Computed values

Cd3HgMg2S3Te3 (#157)
functional: r2SCAN+SOC
direction-averaged hole mass mh (harmonic mean): 0.319 mₑ
MgCdSTe–HgCdSTe mixing energy (P3m1 endmembers as reference): 0.518 meV per atom

F6INa (#148)
functional: PBEsol
direction-averaged hole mass mh (harmonic mean): 2.934 mₑ